Calculated properties

At the r2SCAN level, Cu2AuZn2 [C2/m] shows a dNN(Cu–Zn) of 2.59 Å and a dNN(Au–Zn) of 2.64 Å.

According to r²SCAN+U, trigonal SnCeLiBr6 [P-31c] has a spacing between the uppermost valence band and the next one of like spin of 0.00 eV and a separation of the valence-band edges of the two spin channels of 0.27 eV.